DFT results

compound	space group	functional	result
SrBiCoRuO6	Pc	r²SCAN+U	nearest neighbours (Ru–O) 1.92 Å; nearest neighbours (Co–O) 2.05 Å; nearest neighbours (Bi–O) 2.27 Å; nearest neighbours (Sr–O) 2.49 Å
LaMgNi2Ge2	P-3m1	r²SCAN	nearest neighbours (Ni–Ge) 2.45 Å; nearest neighbours (Mg–Ni) 2.61 Å; nearest neighbours (La–Ge) 3.16 Å
Sr5Ca3	P4/mmm	r²SCAN	nearest neighbours (Sr–Ca) 4.10 Å
Cs2USCl5	I4mm	r²SCAN+U	nearest neighbours (U–S) 2.39 Å; nearest neighbours (U–Cl) 2.60 Å; nearest neighbours (Cs–Cl) 3.76 Å
CsAgZrTe3	P2_1/m	r²SCAN+rVV10	nearest neighbours (Ag–Te) 2.79 Å; nearest neighbours (Zr–Te) 2.83 Å; nearest neighbours (Cs–Te) 3.74 Å
Ta2Co2RuIrZn2	P-4m2	r²SCAN	nearest neighbours (Co–Zn) 2.62 Å; nearest neighbours (Ru–Zn) 2.62 Å; nearest neighbours (Ta–Co) 2.62 Å; nearest neighbours (Ta–Ir) 2.63 Å
Na2Bi2US6	C2/m	r²SCAN+rVV10	nearest neighbours (U–S) 2.68 Å; nearest neighbours (Bi–S) 2.77 Å; nearest neighbours (Na–S) 2.90 Å
RbBaVSe4	P2_1/m	r²SCAN+rVV10	nearest neighbours (V–Se) 2.26 Å; nearest neighbours (Ba–Se) 3.26 Å; nearest neighbours (Rb–Se) 3.52 Å
CoGa2GeO6	C2/c	r²SCAN+U	nearest neighbours (Ga–O) 1.81 Å; nearest neighbours (Ge–O) 1.85 Å; nearest neighbours (Co–O) 2.04 Å
Ca3MgBr8	R-3m	r²SCAN+rVV10	nearest neighbours (Mg–Br) 2.71 Å; nearest neighbours (Ca–Br) 2.86 Å
SrMgZn	P-62m	r²SCAN	nearest neighbours (Mg–Zn) 2.90 Å; nearest neighbours (Sr–Zn) 3.28 Å
CaAg3Al5	Cmcm	r²SCAN	nearest neighbours (Ag–Al) 2.54 Å; nearest neighbours (Ca–Ag) 3.26 Å
RbNaPdF6	P312	r²SCAN	nearest neighbours (Pd–F) 1.92 Å; nearest neighbours (Na–F) 2.30 Å; nearest neighbours (Rb–F) 2.80 Å
YNi6Pt6	Immm	r²SCAN	nearest neighbours (Ni–Ni) 2.46 Å; nearest neighbours (Ni–Pt) 2.54 Å; nearest neighbours (Y–Pt) 2.93 Å
Cd3VCl8	R-3m	r²SCAN+U+rVV10	nearest neighbours (V–Cl) 2.52 Å; nearest neighbours (Cd–Cl) 2.62 Å
Ag4TeSe2	P1	r²SCAN	nearest neighbours (Ag–Se) 2.51 Å; nearest neighbours (Te–Se) 2.68 Å; nearest neighbours (Ag–Te) 2.72 Å
HgHfCl6	R-3	r²SCAN+rVV10	nearest neighbours (Hf–Cl) 2.45 Å; nearest neighbours (Hg–Cl) 2.67 Å
CoTaO4	C2/m	r²SCAN+U	nearest neighbours (Ta–O) 1.79 Å; nearest neighbours (Co–O) 1.85 Å
YZrRu2	Fm-3m	r²SCAN	nearest neighbours (Y–Ru) 2.88 Å; nearest neighbours (Zr–Ru) 2.88 Å
MnIr2Al3	P4/mmm	r²SCAN	nearest neighbours (Ir–Al) 2.58 Å; nearest neighbours (Mn–Al) 2.65 Å
La2U2Se7	Imm2	r²SCAN+rVV10	nearest neighbours (U–Se) 2.80 Å; nearest neighbours (La–Se) 2.92 Å
Mg2ZrN2	P-3m1	r²SCAN+rVV10	nearest neighbours (Mg–N) 2.23 Å; nearest neighbours (Zr–N) 2.24 Å
TlCe4S8	C2/m	r²SCAN+rVV10	nearest neighbours (Ce–S) 2.73 Å; nearest neighbours (Tl–S) 3.16 Å
Tl2AgNp2Se6	P-1	r²SCAN+rVV10	nearest neighbours (Ag–Se) 2.72 Å; nearest neighbours (Np–Se) 2.80 Å; nearest neighbours (Tl–Se) 3.13 Å